Computed values

Experiment gives AlP (cubic, F-43m) at ambient pressure a smallest direct gap of 3.6 eV (4.2 K, at Γ point). Calculations on 2H-aluminum phosphide (at p = 1 GPa) with HSE yield a calculated minimum direct band gap of 3.345 eV. Calculations on B3 magnesium selenide with r²SCAN yield a V/N of 26.3 Å³/atom.